crystal	space group	system	method	remark	highest phonon wavenumber at q = 0 (without LO–TO splitting) [cm^-1]
InAlSb2	R3m	at 2 GPa	DFT-PBE	without LO-TO splitting	312
Pb₂InTaO₆ (lead indium tantalum oxide)	P4/mmm, no. 123	-	r2SCAN+rVV10	without LO-TO splitting	783
ordered Cd₀.₅Zn₀.₅F₂	Cmmm, no. 65	at 3 GPa	PET-MAD-S 1.6+D3(BJ) (machine-learned potential)	without LO-TO splitting	531
ordered AlP₀.₄As₀.₆	R3m, no. 160	-	PET-OMat-S (machine-learned potential)	without LO-TO splitting	439